When a sheet of PbSiN2 in P3m1 (3 layers) is calculated with PBE+D3, the calculated bandgap is 0.00 eV. We ran SevenNet-l3i5+D3(BJ) (machine-learned potential) on monoclinic Ga3SeS2 in C2/m, #12 and found that its cell volume per atom is 22.6 A^3/atom. We ran PBE on Y4HfZrSi2O14 in Cm (remark: doubtful: it includes the strain energy of another functional's geometry) and found that its ΔH_f is -3.35 eV per atom. When a 2D slab of monoclinic CdSnI3Br in Cm, #8 (2 layers) is calculated with PBE0@PBE (remark: doubtful), the E_vac − E_VBM is 6.57 eV. When a 2D slab of tetragonal Si2CO2 in I-4m2, #119 (1 layer) is calculated with PBE+D3(BJ), the cleavage energy is 0.37 J m-2. We ran vdW-DF-C09 on a 2D slab of monoclinic BiVS2Se2 in Pm, #6 (2 layers) (remark: doubtful) and found that its electronic DOS in a window of about ±0.2 eV centered on the Fermi energy is 0.239 states/eV per atom. When orthorhombic InCl in Cmcm, #63 is calculated with PBEsol, the calculated lowest direct bandgap is 1.026 eV. When cubic ordered Cs0.25Rb0.75Cl in Pm-3m, #221 is calculated with PBEsol, the cell volume per atom is 36.8 A^3/atom. We ran PBE on the tetragonal LiCuO(110) surface in I4/mmm, #139 (12.0 Å film) and found that its specific surface energy is 0.31 J m-2. When the cubic K2SiF6(110) surface in Fm-3m, #225 (8.6 Å film) is calculated with LDA (remark: doubtful: it includes the strain energy of another functional's geometry), the specific surface energy is 0.44 J m-2. When neutral Se on the S site (site 3 of 4) in monoclinic HfSSe in Pm, #6 (24-atom cell, from the pure elements) is calculated with PET-OMat-S+D3(BJ) (machine-learned potential), the formation energy is 0.57 eV. We ran PET-MAD-S 1.6 (machine-learned potential) on orthorhombic AuAg9Bi2 in Cmmm, #65 and found that its cell volume per atom is 19.4 A^3/atom. We ran PBE on a 2D slab of Ti2WSSe5 and found that its work function is 5.67 eV. We ran LDA on the wurtzite CdS(10-10) surface in P63mc, #186 (7.1 Å film) and found that its electron affinity χ is 4.69 eV. Experimentally, CdS (wurtzite, P63mc) has an electron affinity of 4.73 eV. We ran LDA on the L12 LaSn3(111) surface in Pm-3m, #221 (13.7 Å film) and found that its calculated bandgap is 0.00 eV. In experiments on bulk LaSn3 (Pm-3m), the band gap is 0 eV (a metal, no gap). We ran PBE on a (110) film of InP (about 8 Å thick, with N for the outermost P) and found that its calculated bandgap is 0.21 eV.